Simulation summary

* Si<sub>44</sub>N<sub>62</sub>H<sub>26</sub> supercell representing amorphous SiN:H with 20 at% H, one H2 molecule, at one cell's lowest site, centred 2.02 Å from the nearest atom of the undisturbed glass, closest contact H to H 2.01 Å: r2SCAN on r2SCAN+rVV10 geometries (remark: not checked against measurements; the glass is a bond-switching model) solution energy (from the free gas, negative if bound) 0.06 eV
* amorphous SiBCN containing 8 atomic percent hydrogen (modeled as Si<sub>28</sub>B<sub>24</sub>N<sub>54</sub>C<sub>8</sub>H<sub>10</sub>), one He atom, at one cell's lowest site, centred 3 Å from the nearest atom of the undisturbed glass, closest contact He to H 3.01 Å: r2SCAN+rVV10 (remark: not checked against measurements; the glass is a bond-switching model) solution energy (from the free gas, negative if bound) -0.05 eV, zero-point correction to the solution energy 0.02 eV
* hexagonal Ti<sub>2</sub>AlC (P6<sub>3</sub>/mmc), oxygen trapped by the titanium vacancy, O next to 3 Ti, one Al atom moved from its own site to a site of Ti, including the vacancy's formation, O taken from O2 gas, removed Ti referred to the pure element: r2SCAN meta-GGA (remark: not checked against measurements) solution energy (without zero-point energy) -0.18 eV, solution energy (with zero-point energy) -0.16 eV
* Ca_i in amorphous Si<sub>4</sub>O<sub>5</sub>N<sub>2</sub>, charge +1, Fermi level at mid-gap, mean over cells' lowest sites: r2SCAN+rVV10 on r2SCAN geometries (remark: not checked against measurements; a learned potential made the glass) solution energy (against bulk Ca) -1.99 eV, solution energy (against a free Ca atom) -4.23 eV
* cubic Al<sub>3</sub>Sc (Pm-3m), Na<sub>Al</sub>, rich limits set by the pure elements or spontaneous vacancies, ignoring other compounds: optB86b-vdW on r2SCAN geometries (remark: not checked against measurements) solution energy (Al-rich, Na from bulk Na) 1.64 eV, solution energy (Sc-rich, Na from bulk Na) 1.00 eV
* cubic CoAl (Pm-3m), Cl<sub>i</sub>, most stable site, Cl next to 4 Co and 2 Al, Cl taken from HCl with release of H2: r2SCAN+rVV10 on rescaled r2SCAN geometries (remark: not checked against measurements; run without spin, though r2SCAN would give the crystal moments; the small cell strains the interstitial, raising its energy) solution energy (without zero-point energy) 8.54 eV, solution energy (with zero-point energy from r2SCAN) 8.57 eV
* carbon-bridged OSG (SiCOH) with bridging CH<sub>2</sub>:O = 1:3 (model Si<sub>32</sub>C<sub>16</sub>O<sub>48</sub>H<sub>32</sub>), one He atom, at one cell's lowest site, centred 3.18 Å from the nearest atom of the undisturbed glass, closest contact He to O 3.17 Å: r2SCAN+rVV10 (remark: not checked against measurements; the glass is a bond-switching model) solution energy (from the free gas, negative if bound) -0.03 eV, zero-point correction to the solution energy 0.01 eV
* hexagonal ZrB<sub>2</sub> (P6/mmm), W<sub>Zr</sub>, rich limits set by the pure elements or spontaneous vacancies, ignoring other compounds: optB86b-vdW on r2SCAN geometries (remark: not checked against measurements; may not be converged with the cell's size) solution energy (Zr-rich, W from bulk W) 2.73 eV, solution energy (B-rich, W from bulk W) -0.43 eV
* hexagonal TiB<sub>2</sub> (P6/mmm), Co<sub>Ti</sub>: RPBE on r2SCAN geometries (remark: not checked against measurements; may not be converged with the cell's size) solution energy (against bulk Co and bulk Ti) 4.13 eV
* K_i in amorphous GeO<sub>2</sub>, charge +1, Fermi level at mid-gap, mean over cells' lowest sites: DD-PBE0 on r2SCAN geometries (remark: not checked against measurements; a learned potential made the glass) solution energy (against a free K atom) -5.05 eV
* Ag_i in amorphous Ta<sub>75</sub>Si<sub>25</sub>, relaxed from the largest voids, mean over sites: r2SCAN meta-GGA (remark: not checked against measurements; a learned potential made the glass) solution energy (against bulk Ag) 2.40 eV
* hexagonal HfB<sub>2</sub> (P6/mmm), Cu<sub>i</sub>: r2SCAN meta-GGA (remark: not checked against measurements; may not be converged with the cell's size; it pushes an atom of B off its site) solution energy (against bulk Cu) 7.31 eV
* WSi2 (I4/mmm), Co on W's site: PBEsol on r2SCAN geometries (remark: not checked against measurements; may not be converged with the cell's size; the lone guest isn't fully relaxed) solution energy (against bulk Co and bulk W) 1.53 eV
* an extra In atom in fluorosilicate glass (SiOF) with 7% F, charge 0, mean over cells' lowest sites: HSE06 on r2SCAN geometries (remark: not checked against measurements; the glass is a bond-switching model) solution energy (against a free In atom) 0.12 eV
* hexagonal NbN (P-6m2), Co<sub>i</sub>: optB86b-vdW on r2SCAN geometries (remark: not checked against measurements) solution energy (against bulk Co) 5.75 eV
* an extra Mo atom in borosilicate glass with four B to 15 Si, charge +2, Fermi level at mid-gap, mean over cells' lowest sites: r2SCAN+rVV10 on r2SCAN geometries (remark: not checked against measurements; the glass is a bond-switching model) solution energy (against bulk Mo) 5.46 eV, solution energy (against a free Mo atom) -0.53 eV